DFT results

Q: What does LDA give for InAl₃As₂Bi₂ (P3m1)?
A: The calculated Eg is 0.00 eV.

Task: estimate the PBEsol result for CuCN (P6mm) (ε_biax = -1.2% in the (112̄0) plane).
Answer: orientationally averaged effective hole mass (harmonic average) 1.992 mₑ, strain-induced change in total energy 5.766 meV/atom and mean in-plane stress σ∥ (positive = tensile) -4.681 GPa

Q: What does LDA give for SnRhZrLi (F4̄3m)?
A: The mean atomic volume is 16.0 Å3/atom.

Q: What does r²SCAN give for Rh₁₂NbHf₃ (Im3̄m) (at 6 gigapascals)?
A: The mean atomic volume is 14.5 Å3/atom.

Task: estimate the rMS-RPBEl result for TaW3S5Te3 (P3m1) (remark: doubtful: it includes the strain energy of another functional's geometry).
Answer: E_form -0.46 eV/atom

Q: What does r2SCAN+D3(BJ) give for ScNb3C2P2 (P3m1) (+1% uniaxial strain along [1-100], other dimensions held)?
A: The near-Fermi-level density of states (DOS, window half-width ≈ 0.2 eV) is 0.220 states/eV per atom.

Task: estimate the DD-r2SCANH result for AlCuMg₂Te₄ (I4̄2m).
Answer: calculated Eg 2.73 eV

Q: What does r²SCAN give for Sn₈PdNiLa₄ (Cm)?
A: The crystal density is 7.365 g/cm^3, the mean nearest-neighbour (NN) spacing is 2.839 angstrom, the cell length a is 9.142 angstrom, the lattice constant b is 9.074 angstrom, the c is 9.362 angstrom and the conventional unit-cell parameter β is 104.1 °.

Q: What does r²SCAN give for Cu₄CaBaO₆ (P2₁/m) (remark: doubtful: two programs disagree under PBEsol)?
A: The orientationally averaged effective hole mass (harmonic average) is 1.226 mₑ.

Task: estimate the PET-OMat-S (machine-learned potential) result for Pd₅YGe₂ (Immm).
Answer: mean atomic volume 17.4 Å3/atom

Q: What does PBEsol give for Cd₂As₂O₇ (P1̄)?
A: The calculated Eg is 1.64 eV.

Task: estimate the HSE06 result for ZrTl2Ga (I4/mmm).
Answer: near-Fermi-level density of states (DOS, window half-width ≈ 0.2 eV) 0.266 states/eV per atom and ⟨vF⟩ 8.527 10⁵ m/s